compound & case & functional & remark & result \\
\hline
Ge-substituted 2H-WSe2 (P63/mmc, 2.08% of Se replaced, N_Ge = 6.7×10²⁰ cm⁻³) & bulk layered host at its undoped r2SCAN+rVV10 lattice constants, regularly spaced neutral dopants, without spin-orbit effects & TASK on r2SCAN+rVV10 geometries & not checked against measurements & shift of the conduction band edge on doping (aligned at the host's cores) 0.012 eV; spectral weight kept by the conduction band edge 96 %; share of the conduction band edge on Ge 0.2 % \\
AlP (F-43m) at a substitutional Si doping level of 3.8×10²⁰ cm⁻³ (P-site dopant fraction x = 1.56%) & non-SOC calculation, ordered array of charge-neutral dopants, undoped r2SCAN cell parameters, dopant point group -43m & r²SCAN & not checked against measurements; another form is close in energy, and other methods may prefer it; its carriers are neither clearly free nor bound & shift of the conduction band edge on doping (aligned at the host's cores) 0.015 eV; spectral weight kept by the conduction band edge 100 %; share of the conduction band edge on Si 0.5 %; spin splitting of the conduction band edge (minority minus majority) 0.004 eV \\
3C-SiC (space group F-43m) doped with 3.0×10²¹ cm⁻³ Cd occupying 6.25% of the Si sites & periodically repeated neutral dopants, lattice constants fixed at the undoped r2SCAN values, no SOC & r²SCAN & not checked against measurements; its carriers are neither clearly free nor bound & shift of the conduction band edge on doping (aligned at the host's cores) 0.364 eV; spectral weight kept by the conduction band edge 85 %; share of the conduction band edge on Cd 7.6 %; spin splitting of the conduction band edge (minority minus majority) 0.053 eV \\
Fe-substituted 2H-WS2 (P63/mmc, 4.17% of W replaced, N_Fe = 7.7×10²⁰ cm⁻³) & bulk layered crystal, neutral dopants (q = 0) in a periodic array, cell vectors fixed at the undoped r2SCAN+rVV10 lattice, site symmetry -6m2, no spin-orbit interaction & r2SCAN on r2SCAN+rVV10 geometries & not checked against measurements; another form is close in energy, and other methods may prefer it & shift of the conduction band edge on doping (aligned at the host's cores) 0.032 eV; spectral weight kept by the conduction band edge 82 %; share of the conduction band edge on Fe 7.3 %; spin splitting of the conduction band edge (minority minus majority) -0.119 eV \\
2H-WS2 (P63/mmc) with Mn on 4.17% of the W sites (7.7×10²⁰ cm⁻³) & bulk layered crystal, periodic array of neutral dopants, at the undoped r2SCAN+rVV10 lattice, site symmetry mm2, no spin-orbit coupling & r2SCAN on r2SCAN+rVV10 geometries & not checked against measurements; another form is close in energy, and other methods may prefer it & shift of the conduction band edge on doping (aligned at the host's cores) 0.035 eV; spectral weight kept by the conduction band edge 83 %; share of the conduction band edge on Mn 6.2 %; spin splitting of the conduction band edge (minority minus majority) -0.074 eV \\
2H-MoTe2 (P63/mmc) with 6.25% of the Te atoms replaced by Sb (1.6×10²¹ cm⁻³) & bulk layered host at its undoped r2SCAN+rVV10 lattice constants, regularly spaced neutral dopants, without spin-orbit effects & HSE06 on r2SCAN+rVV10 geometries & not checked against measurements; its carriers are neither clearly free nor bound & shift of the conduction band edge on doping (aligned at the host's cores) 0.062 eV; spectral weight kept by the conduction band edge 96 %; share of the conduction band edge on Sb 1.2 % \\
GaN (space group P63mc) doped with 2.7×10²¹ cm⁻³ Hg (6.25% of the Ga sublattice) & periodically repeated neutral dopants, lattice constants fixed at the undoped r2SCAN values, no SOC & HSE06 on r2SCAN geometries & not checked against measurements & shift of the conduction band edge on doping (aligned at the host's cores) -0.100 eV; spectral weight kept by the conduction band edge 98 %; share of the conduction band edge on Hg 4.9 %; spin splitting of the conduction band edge (minority minus majority) 0.051 eV \\